Computed values

compound  symmetry  functional  B/G  longitudinal speed of sound [km s⁻¹]  shear wave velocity [km s⁻¹]  Debye sound velocity v_D [km s⁻¹]  Debye characteristic temperature [K]  minimum lattice thermal conductivity [W/m·K]
monoclinic K3VMo3O13·2H2O  C2/m  DFT (r2SCAN)  1.97  3.89  2.14  2.39  301  0.82